Simulation summary

| Formula | System | Functional | Remark | Result |
|---|---|---|---|---|
| cyclo[CH(O)CHCHCHCHCH]* + O* → cyclo[CCHCH(O)CHCHCH]* + OH* on Ru(0001) | - | harmonic transition-state theory on optB88-vdW//rev-vdW-DF2 | the same calculation in rev-vdW-DF2 missed its lab check on barriers | log10 of the forward rate constant in s⁻¹ at 200 °C, per site at unit coverages -5.1; log10 of the forward rate constant in s⁻¹ at 300 °C, per site at unit coverages -1.9; log10 of the forward rate constant in s⁻¹ at 400 °C, per site at unit coverages 0.3; log10 of the reverse rate constant in s⁻¹ at 300 °C, per site at unit coverages 6.7 |
| MoN_ads → Mo_ads + N_ads on the (111) surface of molybdenum | - | harmonic transition-state theory on r2SCAN+rVV10//rev-vdW-DF2 | the same calculation in rev-vdW-DF2 missed its lab check on barriers | lg(k_fwd/s⁻¹) at 200 °C 3.8; lg(k_fwd/s⁻¹) at 300 °C 5.4; lg(k_fwd/s⁻¹) at 400 °C 6.5; log10 of the reverse rate constant in s⁻¹ at 300 °C, per site at unit coverages 3.1 |
| CHCO* → CHC* + O* on Rh(111) precovered with 6.0 CH₃C/nm² | surface cell area 1.01 nm² | harmonic transition-state theory on optB88-vdW//rev-vdW-DF2 | the same calculation in rev-vdW-DF2 missed its lab check on clean surfaces' barriers | lg(k_fwd/s⁻¹) at 200 °C -12.9; lg(k_fwd/s⁻¹) at 300 °C -8.5; lg(k_fwd/s⁻¹) at 400 °C -5.3; log10 of the reverse rate constant in s⁻¹ at 300 °C, per site at unit coverages 0.1 |
| Ir(CH₂CHCH₂)* + H* → Ir* + CH₃CHCH₂* on Ir(211) | - | harmonic transition-state theory on optB88-vdW//rev-vdW-DF2 | the same calculation in rev-vdW-DF2 missed its lab check on barriers; only an estimate, as no saddle converged | log10 of the forward rate constant in s⁻¹ at 200 °C, per site at unit coverages 2.5; log10 of the forward rate constant in s⁻¹ at 300 °C, per site at unit coverages 4.3; log10 of the forward rate constant in s⁻¹ at 400 °C, per site at unit coverages 5.6; log10 of the reverse rate constant in s⁻¹ at 300 °C, per site at unit coverages 9.4 |
| elementary step Ti(NH)Cl* + H* → Ti(NH)* + HCl* on N/Ti-terminated TiN(100) | - | harmonic transition-state theory on RPBE//rev-vdW-DF2 | the saddle is only one stage's, and another may be higher; freeing the products takes more than this barrier; a lower minimum lies just before the saddle; DFT didn't follow the whole path; a reactant or product has no intact minimum | log10 of the forward rate constant in s⁻¹ at 200 °C, per site at unit coverages -9.6; log10 of the forward rate constant in s⁻¹ at 300 °C, per site at unit coverages -5.4; log10 of the forward rate constant in s⁻¹ at 400 °C, per site at unit coverages -2.5 |
| SiHCl(ads) → SiH(ads) + Cl(ads) on Si-terminated PtSi(011) (axes b < a < c) | - | harmonic transition-state theory on r2SCAN+rVV10//rev-vdW-DF2 | the same calculation in rev-vdW-DF2 missed its lab check on barriers | lg(k_fwd/s⁻¹) at 200 °C 8.0; lg(k_fwd/s⁻¹) at 300 °C 8.8; lg(k_fwd/s⁻¹) at 400 °C 9.3; log10 of the reverse rate constant in s⁻¹ at 300 °C, per site at unit coverages 4.2 |
| Ti(CH₃CH(CH₃)O)3* → Ti(CH₃CH(CH₃)O)2* + CH₃CH(CH₃)O* on the Al-terminated Al₃Ti(110) surface | - | harmonic transition-state theory on r2SCAN+rVV10//rev-vdW-DF2 | the same calculation in rev-vdW-DF2 missed its lab check on barriers; may include the slab's own magnetism | lg(k_fwd/s⁻¹) at 200 °C 2.5; lg(k_fwd/s⁻¹) at 300 °C 4.2; lg(k_fwd/s⁻¹) at 400 °C 5.4; log10 of the reverse rate constant in s⁻¹ at 300 °C, per site at unit coverages 7.6 |
| AlH(CH₃)₂Br* + TiBr₃* ⟶ Ti(CH₃)Br₃* + AlH(CH₃)Br* step at the Al-terminated γ-TiAl (110) slab | - | harmonic transition-state theory on r2SCAN+rVV10//rev-vdW-DF2 | the same calculation in rev-vdW-DF2 missed its lab check on barriers; a bond is so stretched that an adsorbate may be little more than its pieces; the energy of spin polarization is rev-vdW-DF2's; the path may rise further; the barrier may be far too high, as the path may not begin at the reactant's lowest pose; only an estimate, as no saddle converged; the slab's lower magnetic state isn't used | log10 of the forward rate constant in s⁻¹ at 200 °C, per site at unit coverages 7.6; log10 of the forward rate constant in s⁻¹ at 300 °C, per site at unit coverages 8.3; log10 of the forward rate constant in s⁻¹ at 400 °C, per site at unit coverages 8.8 |
| breakup of surface-bound SiH₂Cl into surface-bound SiHCl and H fragments on (021)-oriented, Si-terminated C49 TiSi₂ (crystal axes chosen so that a < c < b) | - | harmonic transition-state theory on rev-vdW-DF2 | this method missed its lab check on barriers; the barrier may be too low, as DFT didn't follow the whole path | lg(k_fwd/s⁻¹) at 200 °C 8.1; lg(k_fwd/s⁻¹) at 300 °C 9.0; lg(k_fwd/s⁻¹) at 400 °C 9.6; log10 of the reverse rate constant in s⁻¹ at 300 °C, per site at unit coverages 7.3 |
| splitting of COOH* into CO* and OH* on the Mo₃Si(110) surface with silicon as the outermost layer | - | harmonic transition-state theory on rev-vdW-DF2 | this method missed its lab check on barriers; the saddle is mainly another motion than the bond's breaking | lg(k_fwd/s⁻¹) at 200 °C 7.4; lg(k_fwd/s⁻¹) at 300 °C 8.5; lg(k_fwd/s⁻¹) at 400 °C 9.2; log10 of the reverse rate constant in s⁻¹ at 300 °C, per site at unit coverages -3.3 |
| decomposition of adsorbed Ir(cyclo[CCHCHCHCH])(CO)₂ to adsorbed Ir(CO)₂ and adsorbed cyclo[CCHCHCHCH] on the Al/Ir termination of IrAl(110) | - | harmonic transition-state theory on r2SCAN+rVV10//rev-vdW-DF2 | the same calculation in rev-vdW-DF2 missed its lab check on barriers | lg(k_fwd/s⁻¹) at 200 °C 1.3; lg(k_fwd/s⁻¹) at 300 °C 3.4; lg(k_fwd/s⁻¹) at 400 °C 4.9; log10 of the reverse rate constant in s⁻¹ at 300 °C, per site at unit coverages 7.5 |